DFT results

formula  space group  theory  result
BaMnS₂  Pnma, no. 62  DFT (r2SCAN)  volume 25.4 Å³/atom
LiRuGe  P4/nmm, no. 129  DFT (r2SCAN)  enthalpy of formation -0.25 eV/atom